{"formula": "PbBi2SnO6", "sg": "No. 146", "xc": "MACE-MPA-0 (machine-learned potential)", "remark": "without LO-TO splitting", "highest phonon wavenumber at q = 0 (without LO–TO splitting) [cm^-1]": 503}
{"formula": "KNa2Ni2F7", "sg": "No. 139", "xc": "PBE+U", "formation energy from the elements [eV/atom]": -2.7}
{"formula": "SnWO5", "sg": "I4mm", "xc": "PW91", "formation energy from the elements [eV/atom]": -1.7}
{"formula": "alpha-cristobalite-like carbon dioxide", "case": "-3.6% biaxial strain in the (001) plane", "xc": "PBEsol", "remark": "doubtful", "optical anisotropy Δn (n_e − n_o)": 0.046}
{"formula": "Rb2PbGeO4", "sg": "No. 5", "case": "on the lattice of Cs2PbGeO4", "xc": "PBEsol", "calculated direct gap E_g,dir [eV]": 2.708}
{"formula": "HfTi3O8", "sg": "No. 8", "case": "+1.2% biaxial strain in the (001) plane", "xc": "PBEsol", "longest O–neighbour distance in the first coordination sphere [angstrom]": 2.353, "perpendicular strain ε_⊥ along the (001) normal [%]": -1.146}
{"formula": "Ca2N (dicalcium nitride)", "sg": "No. 166", "xc": "r2SCAN+D3(BJ)", "remark": "doubtful: it includes the strain energy of another functional's geometry", "formation energy from the elements [eV/atom]": -0.9}
{"formula": "LaIBr", "sg": "No. 164", "case": "P-3m1 order with 25% unlike pairs", "xc": "PBE+D3(BJ)", "ΔE relative to the P-6m2 configuration [meV/atom]": -1.690}